H at an interstitial site near the interface between (1-100)-oriented 4H-SiC and its SiO2 overlayer, 1.8 Å into the 4H-SiC from interface 2, bonded to 1 Si at charge +1, bonded to 1 Si at charge -1 / r2SCAN (remark: one site in one model; includes a wider rearrangement of the stack; involves a charge that breaks a bond of the interface's own; the defect moves or rebonds away from this site; the same calculation in HSE06 missed its lab check) / (+1/0) charge transition level above the VBM of 4H-SiC 0.30 eV / (0/-1) charge transition level above the VBM of 4H-SiC 1.67 eV